Simulation summary

Q: What does DFT-r2SCAN give for the (110) surface of MnFeAl2 [Pmmm]?
A: The adsorption energy of F by r2SCAN is -1.349 eV.

Task: estimate the DFT-r2SCAN result for the (1 0 0) facet of NTi3Zr [Pm-3m].
Answer: adsorption energy of F by r2SCAN -2.638 eV

Q: What does DFT-r2SCAN give for the (0001) facet of AlC2Ta2Zr [P6_3/mmc] (slab: large)?
A: The adsorption energy of F by r2SCAN is -2.46 eV.

Task: estimate the DFT-r2SCAN result for the (0 0 1) facet of B2Fe5Ge [I4/mcm].
Answer: adsorption energy of F by r2SCAN -0.598 eV